Simulation summary

| Formula | Space group | System | Method | Remark | Directional harmonic mean hole mass ⟨1/m_h*⟩⁻¹ [mₑ] |
|---|---|---|---|---|---|
| ScBi2FeO6 | R3 | -2% biaxial strain in the (0001) plane | PBE | doubtful | 3.138 |